Computed values

When CCOH(ads) → CCO(ads) + H(ads) on the Ir(100) surface is calculated with rev-vdW-DF2 (remark: this method missed its lab check), the intrinsic activation energy of the surface step, from the adsorbed reactant is 1.11 eV.